DFT results

Q: What does r²SCAN+rVV10 give for BaMnAs2O8 (1 0 0) (C2/m) (4.0 Å film) (remark: not the ground state)?
A: The max. atomic spin moment ms is 1.410 Bohr magnetons.

Task: estimate the DFT-HSE06 result for Hf6GaSb2 (P-62m).
Answer: electronic density of states near the Fermi level (within about 0.2 eV) 0.256 states/eV per atom

Q: What does AM05 give for ordered PbSe0.25Te0.5S0.25 (Cmmm) (remark: doubtful: the cell and its end members may not have kept one structure)?
A: The excess enthalpy over a mechanical mixture of Cmmm Pb4SeTe3 and Cmmm Pb4SeS3 is 50.93 meV atom⁻¹.

Q: What does MS-B86bl give for Ca2RuGa3 (10-10) (P63/mmc) (9.5 Å film)?
A: The electronic density of states near the Fermi level (within about 0.2 eV) is 0.587 states/eV per atom.

Q: What does DFT-HSE06 give for CoAl2Si2 (0 1 0) (C2/m) (3.7 Å film)?
A: The calculated Eg is 0.00 eV.

Q: What does DFT-r2SCAN give for neutral antisite Te on the Sn sublattice (Te_Sn) in PbSnTe2 (R3m) (28-atom cell)?
A: The mean outward relaxation of the nearest neighbours around the defect is 0.067 Å and the maximum host-atom displacement is 0.642 Å.

Q: What does DFT-PBEsol give for ScPd2Ga (11-20) (P63/mmc) (10.6 Å film)?
A: The electron work function is 4.30 eV.

Task: estimate the DFT-PBEsol result for Hf substituting for W in Fe2W (P63/mmc) (8.33% Hf) (remark: doubtful: the average over energy may be far from the value at the Fermi level itself, and can even change the other way).
Answer: electronic density of states near the Fermi level (within about 0.4 eV) 1.198 states/eV per atom and spin polarization ratio near the Fermi energy 6.05 %